Simulation summary

Task: estimate the DD-PBE0 on HSE06 geometries result for a B_Si-Mnᵢ pair in Si-I (charge +1, spin 5/2, about C3v symmetry, nucleus: Mn with 1 B at 2.21 Å and 9 Si at 2.48 to 2.82 Å, part of the defect and with the most spin) (remark: transition-metal guests' couplings missed their lab check; the orbital term is left out, and may be large).
Answer: ⁵⁵Mn isotropic hyperfine coupling constant -76.5 MHz and ⁵⁵Mn anisotropic hyperfine coupling b (A∥ = a + 2b) -1.15 MHz

Task: estimate the DD-PBE0 on HSE06 geometries result for the Mn_Si defect in beta-Si₃N₄ (P6₃/m) (charge 0, spin 3/2, about Cs symmetry, nucleus: Mn with 4 N at 1.80 to 1.85 Å, part of the defect and with the most spin) (remark: transition-metal guests' couplings missed their lab check; the orbital term is left out, and may be large).
Answer: ⁵⁵Mn isotropic hyperfine coupling constant -93.5 MHz and ⁵⁵Mn anisotropic hyperfine coupling b (A∥ = a + 2b) -34.3 MHz

Task: estimate the PBEsol on HSE06 geometries result for the Mn_In defect in cubic In₂O₃ (charge 0, spin 2, on the In site with 6 O at a mean 2.19 Å, about C2 symmetry, nucleus: Mn with 6 O at 1.93 to 2.30 Å, part of the defect and with the most spin) (remark: transition-metal guests' couplings missed their lab check; the orbital term is left out, and may be large).
Answer: ⁵⁵Mn isotropic hyperfine coupling constant -61.0 MHz and ⁵⁵Mn anisotropic hyperfine coupling b (A∥ = a + 2b) 21.8 MHz

Task: estimate the PBEsol on HSE06 geometries result for the Mn_Ga defect in wurtzite GaN (charge +2, spin 1, about C3v symmetry, nucleus: Mn with 4 N at 1.81 Å, part of the defect and with the most spin) (remark: transition-metal guests' couplings missed their lab check; the orbital term is left out, and may be large).
Answer: ⁵⁵Mn isotropic hyperfine coupling constant -84.8 MHz and ⁵⁵Mn anisotropic hyperfine coupling b (A∥ = a + 2b) 2.82 MHz

Q: What does hybrid DFT (HSE06) give for the Mn_Ga defect in beta-Ga₂O₃ (charge 0, spin 2, on the Ga site with 6 O at a mean 2.00 Å, about C1 symmetry, nucleus: Mn with 6 O at 1.92 to 2.21 Å, part of the defect and with the most spin) (remark: transition-metal guests' couplings missed their lab check; the orbital term is left out, and may be large)?
A: The ⁵⁵Mn isotropic hyperfine coupling constant is -131 MHz and the ⁵⁵Mn anisotropic hyperfine coupling b (A∥ = a + 2b) is 32.5 MHz.

Task: estimate the r²SCAN on HSE06 geometries result for the Mn_Hf defect in monoclinic HfO₂ (P2₁/c) (charge +1, spin 2, about C1 symmetry, nucleus: Mn with 6 O at 1.84 to 2.07 Å, part of the defect and with the most spin) (remark: transition-metal guests' couplings missed their lab check; the ground state is unsure; the orbital term is left out, and may be large).
Answer: ⁵⁵Mn isotropic hyperfine coupling constant -84.0 MHz and ⁵⁵Mn anisotropic hyperfine coupling b (A∥ = a + 2b) 2.71 MHz

Task: estimate the hybrid DFT (HSE06) result for the Mn_Zn defect in wurtzite ZnO (charge +2, spin 3/2, about Cs symmetry, nucleus: Mn with 4 O at 1.77 to 1.82 Å, part of the defect and with the most spin) (remark: transition-metal guests' couplings missed their lab check; the orbital term is left out, and may be large).
Answer: ⁵⁵Mn isotropic hyperfine coupling constant -109 MHz and ⁵⁵Mn anisotropic hyperfine coupling b (A∥ = a + 2b) -27.5 MHz

Task: estimate the r²SCAN on HSE06 geometries result for Mn on Si's site in 4H-SiC (P63mc) (4H polytype, charge -2, spin 5/2, on the hexagonal site of Si, about C3v symmetry, nucleus: Mn with 4 C at 2.06 to 2.07 Å, part of the defect and with the most spin) (remark: transition-metal guests' couplings missed their lab check; the orbital term is left out, and may be large).
Answer: ⁵⁵Mn isotropic hyperfine coupling constant -40.4 MHz and ⁵⁵Mn anisotropic hyperfine coupling b (A∥ = a + 2b) -0.38 MHz

Q: What does hybrid DFT (HSE06) give for Mn on Ga's site in InGaZnO4 (P2/m) (Ga and Zn ordered in rows, charge +2, spin 1, about Cs symmetry, nucleus: Mn with 5 O at 1.67 to 2.09 Å, part of the defect and with the most spin) (remark: transition-metal guests' couplings missed their lab check; the orbital term is left out, and may be large)?
A: The ⁵⁵Mn isotropic hyperfine coupling constant is -105 MHz and the ⁵⁵Mn anisotropic hyperfine coupling b (A∥ = a + 2b) is 52.9 MHz.